The (001) surface of GdCo2Ni2B in Cmm2 was studied in RPBE, where its ΔE‡(N₂* dissociation, RPBE) equals 2.00 eV, its dissociative adsorption barrier of gas-phase N₂ (RPBE) equals 1.46 eV, its DFT-RPBE energy of side-by-side N₂ dissociation products equals 0.80 eV, its transition-state energy ETS for dissociative adsorption of N₂ with the RPBE functional equals 1.46 eV and its DFT-RPBE adsorption energy Ead of molecularly adsorbed N₂ equals -0.55 eV.

Within RPBE, the YbPtSi (101) surface in #62 is found to have a ΔE‡(N₂* dissociation, RPBE) of 1.14 eV, a dissociative adsorption barrier of gas-phase N₂ (RPBE) of 0.91 eV, a DFT-RPBE energy of side-by-side N₂ dissociation products of -0.38 eV, a transition-state energy ETS for dissociative adsorption of N₂ with the RPBE functional of 0.91 eV and a DFT-RPBE adsorption energy Ead of molecularly adsorbed N₂ of -0.23 eV.